WNi3 [Pm-3n] by EAM (force field) => average volume per atom 12 A^3/atom